First-principles data

Q: What does r2SCAN+rVV10 give for AgCuSc2O4 (R-3m)?
A: The shear modulus is 41 GPa and the Young's modulus is 114 GPa.

Task: estimate the DFT (r2SCAN) result for the (230) Zn3CrN4 surface (No. 31) (spin-unpolarized).
Answer: surface energy 1.13 J/m²

Task: estimate the DFT (r2SCAN) result for the (110) LiIrAl2 surface (No. 225).
Answer: work function 4.32 eV

Task: estimate the DFT (r2SCAN) result for Sn2Nb2O7 (No. 122).
Answer: net magnetic moment 0.00 μB per atom

Q: What does hybrid DFT (HSE06) give for GeW2Se4S (No. 156)?
A: The calculated band gap is 1.57 eV.

Task: estimate the RPBE against the same mixture relaxed again result for Y6Ni23 (Fm-3m) (compare: mixture).
Answer: energy in RPBE above the mixture of its competing phases 44 meV per atom

Q: What does DFT (r2SCAN) give for Ni16GaSi31 (No. 217)?
A: The shear modulus is 60 GPa and the Young's modulus is 160 GPa.

Task: estimate the DFT (r2SCAN) result for the (150) surface of Zr3AlGe2Si3 (Cmcm).
Answer: work function 3.89 eV

Q: What does HSEsol give for CaHf2GeO7 (Cmcm)?
A: The calculated band gap is 6.07 eV.

Task: estimate the DFT (r2SCAN) result for Ni6CuGe (Fm-3m).
Answer: density 9.31 g/cm³, energy above competing phases 35 meV/atom, cohesive energy 4.55 eV/atom and states at Fermi level 0.61 per eV per atom

Task: estimate the DFT (r2SCAN) result for SrPtO3 (No. 63).
Answer: formation energy -1.72 eV per atom

Task: estimate the DFT (r2SCAN) result for W35C37 (No. 8).
Answer: shear modulus 277 GPa and Young's modulus 672 GPa

Task: estimate the hybrid DFT (HSE06) result for Zr2TiO6 (No. 136).
Answer: calculated band gap 4.24 eV

Task: estimate the DFT (r2SCAN) result for the (100) Ga12O17 surface (No. 12) (on: cation).
Answer: adsorption energy of H2O on a metal or metalloid ion -0.88 eV, adsorption energy of NH3 on a metal or metalloid ion -1.30 eV and adsorption energy of H2O on a metal or metalloid ion less that of NH3 0.42 eV

Task: estimate the DFT (r2SCAN) result for ZrTaSi2AsSe (P4/nmm).
Answer: bulk modulus 66 GPa

Q: What does BEEF-vdW, on RPBE's structures give for the (001) Nb2SiP2 surface (No. 59) (slab: large)?
A: The adsorption energy of H by BEEF-vdW is -0.39 eV.

Q: What does HSE06+D3 give for TlAl7P8S32 (No. 82)?
A: The volume is 21.5 Å³ per atom.

Q: What does r2SCAN+D4 give for bismuth sulfide (No. 166)?
A: The bulk modulus is 32 GPa.
When Bi2S3 (Pnma) is measured, the bulk modulus is 36.6 GPa.

Task: estimate the r2SCAN+U+rVV10 result for NaBi2FeO6 (No. 146).
Answer: volume 13.3 Å³ per atom

Task: estimate the r2SCAN+U result for Sr8Mn7TaSe8O48 (No. 5).
Answer: density 4.83 g/cm³ and energy above competing phases 108 meV/atom

Q: What does r2SCAN, of the electrons alone, at long wavelengths give for germanium dioxide (No. 8)?
A: The refractive index is 1.985 and the birefringence is 0.092.
Experimentally, GeO2 (hexagonal, P3121) has a size of the birefringence of 0.04. Experimentally, GeO2 (quartz, P3121) has a refractive index of 1.735.

Task: estimate the r2SCAN+rVV10 result for TlNd4Te3 (I4/mmm).
Answer: elongation of the equilibrium shape 1.05, flatness of the equilibrium shape 1, share of the equilibrium shape on its main form of face 64 %, mean surface energy of the equilibrium shape 0.69 J/m² and formation energy of a 5 nm particle -1.258 eV per atom

Q: What does DFT (r2SCAN) give for Ba3Nb32VO56 (No. 6)?
A: The density is 6.24 g/cm³, the energy above competing phases is 15 meV/atom and the cohesive energy is 6.81 eV/atom.

Task: estimate the DFT (r2SCAN) result for interstitial H in Co3GeSi2 (P6/mmm).
Answer: change of the cell's net moment with one H atom added 0.00 μB